Simulation summary

r2SCAN+U gives TlCu2ZrF8 [C2/m] a net spin moment of 0.08 μ_B/atom. r²SCAN gives Pt3Pd3Rh2 [Pmmm, orthorhombic] a net spin moment of 0.54 μ_B/atom. r2SCAN+rVV10 predicts that Pt2CeLaSb2 [P3m1, trigonal] has a net spin moment of 0.18 μ_B/atom. r²SCAN predicts that La2Rh3IrSb4 [P-4m2] has a net spin moment of 0.08 μ_B/atom. r2SCAN+U gives BaFeAtO6 [P312] a net spin moment of 0.00 μ_B/atom. r²SCAN gives MgCa3Ba6 [P2_1/m, monoclinic] a net spin moment of 0.03 μ_B/atom. r²SCAN gives Cs2NaAgF6 [Fm-3m] a net spin moment of 0.00 μ_B/atom. r2SCAN+rVV10 predicts that ordered FeTe0.75S0.25 [P4mm, tetragonal] has a net spin moment of 0.00 μ_B/atom. r²SCAN gives RhFeRbAs2 [I-4m2, tetragonal] a net spin moment of 0.00 μ_B/atom. r2SCAN+rVV10 predicts that PaHSeI [R3m] has a net spin moment of 0.25 μ_B/atom. r2SCAN+rVV10 gives PuHgH2Cl8 [P-1, triclinic] a net spin moment of 0.33 μ_B/atom. r²SCAN gives MnSi2 [I4/mmm, tetragonal] a net spin moment of 0.00 μ_B/atom. r2SCAN+rVV10 predicts that Bi2GaLa5 [Pbam, orthorhombic] has a net spin moment of 0.38 μ_B/atom. r²SCAN gives MgHf2Co2 [P4/mbm] a net spin moment of 0.00 μ_B/atom. r²SCAN gives Cd2AgK3F9 [P-3m1, trigonal] a net spin moment of 0.07 μ_B/atom. r²SCAN gives Sn2Sc8Te [C2/m, monoclinic] a net spin moment of 0.00 μ_B/atom.